- RbAuI4O12 (space group No. 1), neutral gold interstitial, 36-atom cell: WC computed gap between filled and empty levels 0.384 eV
- La3IrAu (space group No. 63), neutral interstitial hydrogen atom, 30-atom cell, from the pure elements: r²SCAN formation energy -0.8 eV
- Au8CuIn2 (space group No. 71): PBEsol bulk modulus 137 GPa
- Sc6IrTe2 (space group No. 157): r2SCAN+SOC density of states within about 0.4 eV of the Fermi level 0.950 states/eV per atom
- IrCuAl2 (space group No. 67), cadmium dopant on an aluminum site (12-fold site), 1 in 24: HSE06 (remark: doubtful) substitution energy 1.6 eV
- TaNi2Al3 (space group No. 123), neutral vacancy on the nickel sublattice, 24-atom cell: PBEsol density of states within about 0.4 eV of the Fermi level 0.370 states/eV per atom
- Sr2BiF2, (101) film, about 8 Å thick (on the ordered crystal's own axes), with Cl for the outermost F: r²SCAN density of states within about 0.2 eV of the Fermi level 0.291 states/eV per atom
- Cu3AsS4 (space group No. 215), cadmium dopant on an arsenic site, 1 in 4: r2SCAN+SOC density of states within about 0.4 eV of the Fermi level 0.443 states/eV per atom
- Ga7P2As2Sb3 (space group P1), Al substituting for Ga (next to 4 Sb), 1 in 14: PBEsol substitution energy 0.1 eV
- BaPdSn (space group No. 198), neutral interstitial hydrogen atom, 24-atom cell, from the pure elements: PBEsol formation energy -0.2 eV
- Zr3Co2In3 (space group P31m), neutral In interstitial, 24-atom cell, from the pure elements: HSE06 (remark: doubtful: it includes the strain energy of another functional's geometry) formation energy 2.9 eV
- SnF3 (space group Fm-3m): PBEsol electron effective mass 0.47 m_e
- ScCu9Al2 (space group C2/m), neutral Al vacancy, 36-atom cell, from the pure elements: r²SCAN formation energy 1.9 eV
- Zr3SSe4Te (space group No. 156), iodine dopant on a sulfur site, 1 in 4: PET-OMAD-S (machine-learned potential) (remark: doubtful: it includes the strain energy of another functional's geometry) substitution energy 0.7 eV
- In5Ga3P6Sb2 (space group No. 42), magnesium dopant on an indium site (next to 4 P), 1 in 10: r²SCAN (remark: doubtful) substitution energy -0.1 eV
- delta-Al3Ni2 (space group P-3m1), Ag substituting for Ni, 1 in 12: r²SCAN substitution energy 1.7 eV